Calculated properties

## substitutional Cu on Ni sites at the Σ3 (112)[1$\bar{1}$0] STGB in CsCl-structured NiAl, GB solute coverage = 4.98 atoms nm⁻²
DFT-r2SCAN results
minimum Cu-Al internuclear distance: 2.45 angstrom
minimum Cu-Ni internuclear distance: 2.49 angstrom
grain boundary expansion relative to the clean boundary, measured along the boundary normal: 0.05 angstrom